| compound | symmetry | functional | remark | result |
|---|---|---|---|---|
| NbOBrI2 | C2/m | r2SCAN+rVV10 | - | lattice parameter along the a axis 14.07 angstrom; b-axis lattice constant 3.846 angstrom; unit-cell parameter c 12.17 angstrom |
| Mg2CdHgTe4 | I-4 | PBEsol+D3 | doubtful: it includes the strain energy of another functional's geometry | enthalpy of formation -0.49 eV atom⁻¹ |